First-principles data

formula, system, method, remark, TS F···H distance (bond cleavage) [Å], TS imaginary mode frequency with a frozen slab (absolute value) [cm⁻¹], net atomic Bader charges summed over the adsorbate in the transition state [e], ΔZPE‡ (forward) [eV]
HF(ads) → F(ads) + H(ads) on TaSi₂(10-12) (Si termination) with 19.6 F nm⁻² preadsorbed, in-plane cell area 1.53 nm², rev-vdW-DF2, "the layer has a lower arrangement that the search missed; the surface itself rearranges; counts from the reactant's rearranged layer; the top may be too high, as its layer is in a higher form than the reactant's; may include a further rebuilding of the surface; a lower path, on which other bonds change too, may exist", 1.13, 483, -0.37, -0.14